Simulation summary

Within GGA-PBE, HfC (space group Fm-3m) (on the lattice of TiC) is found to have a density of states within about 0.2 eV of the Fermi energy of 0.126 states/eV per atom.
CuMgSe2 (space group R3m) (-1% uniaxial strain along [0001]) was studied in RPBE, where its density of states within about 0.2 eV of the Fermi energy equals 0.731 states/eV per atom, its mean carrier speed at the Fermi energy equals 3.006 10⁵ m/s, its ΔE vs. the undeformed cell equals 0.111 meV/atom and its σ (uniaxial, tension positive) equals -0.450 GPa.
the Al-Cu compound AlCu (space group P6_3/mmc, no. 194) (on the lattice of SnCu) was studied in DFT-LDA, where its density of states within about 0.2 eV of the Fermi energy equals 0.533 states/eV per atom and its mean carrier speed at the Fermi energy equals 8.646 10⁵ m/s.
Within r²SCAN, InAlAs2 (space group P-6m2) (remark: doubtful) is found to have a density of states within about 0.2 eV of the Fermi energy of 0.218 states/eV per atom.
LaBiN2Br2 (space group Pmm2) was studied in rVV10 (remark: doubtful), where its density of states within about 0.2 eV of the Fermi energy equals 0.424 states/eV per atom.
Within GGA-PBE, the Ni-Au-Cu-Sn compound Ni4AuCuSn2 (space group R-3m, no. 166) (-0.75% uniaxial strain along [11-20]) is found to have a density of states within about 0.2 eV of the Fermi energy of 0.494 states/eV per atom.
Within r2SCAN+SOC, LuPdIn (space group P-62m) is found to have a density of states within about 0.2 eV of the Fermi energy of 0.581 states/eV per atom.
Within optB88-vdW, Ti2NbN3 (space group I4/mmm) (+2.4% biaxial strain in the (001) plane, other dimensions held) is found to have a density of states within about 0.2 eV of the Fermi energy of 0.463 states/eV per atom.
Within GGA-PBEsol, Li2CuAs (lithium copper arsenide) (space group Fm-3m, no. 225) is found to have a density of states within about 0.2 eV of the Fermi energy of 0.301 states/eV per atom and a mean carrier speed at the Fermi energy of 5.807 10⁵ m/s.
TiCoTe4 (titanium cobalt telluride) (space group P2/m, no. 10) was studied in SCAN, where its density of states within about 0.2 eV of the Fermi energy equals 0.380 states/eV per atom.
Within GGA-PBEsol, ZrGeH3 (space group Cmcm) (on the lattice of ZrPbH3) is found to have a density of states within about 0.2 eV of the Fermi energy of 0.209 states/eV per atom.
TiHfC2 (titanium hafnium carbide) (space group P3m1, no. 156) was studied in GGA-PBEsol, where its density of states within about 0.2 eV of the Fermi energy equals 0.108 states/eV per atom.